According to r2SCAN+rVV10, a neutral Mg vacancy defect (Vac_{Mg}) (site 2 of 3) in Mg3CdZn2S6 (R3m) (48-atom cell, chemical potentials of the pure elements) (remark: doubtful: it includes the strain energy of another functional's geometry) has a formation energy of 6.34 eV.